formula	symmetry	functional	σ_abs/V for a small spherical nanoparticle in water at λ = 400–700 nm [μm²/μm³]	σ_abs/V for a small spherical nanoparticle in water at λ = 700–1350 nm [μm²/μm³]
Rh2La2Ca	P4/mbm, tetragonal	DFT (r2SCAN)	14	4.3
CuPtTi2	I4/mmm, tetragonal	DFT (r2SCAN)	18	5.2